DFT results

GaAl$_2$As$_3$ (space group P3m1, #156) by r²SCAN -> cell volume per atom 22.8 Å³ per atom
CsRb$_2$Na$_3$As$_2$ (space group R-3m, #166) by GGA-PBEsol (remark: doubtful: the gap is so narrow that the bands may be inverted) -> harmonic average of the effective mass of holes over crystal directions 1.238 m₀
CaRhCoP$_2$ (space group I-4m2, #119) by GGA-PBEsol -> E$_{form}$ -0.96 eV atom⁻¹
Na$_3$HgF$_6$ (space group R3, #146), 16 GPa by r²SCAN -> cell volume per atom 11.1 Å³ per atom